Simulation summary

1. an isolated pair of neutral Sn and Ta atoms, lowest electronic state found, relative to the separate atoms: scalar-relativistic PBE0 (remark: not checked against measurements; lacks spin-orbit coupling, which matters here) interatomic potential at 1.1 Å 179.9 eV, interatomic potential at 1.2 Å 118.1 eV, interatomic potential at 1.3 Å 77.70 eV, interatomic potential at 1.4 Å 51.15 eV, interatomic potential at 1.5 Å 33.64 eV, interatomic potential at 1.6 Å 22.03 eV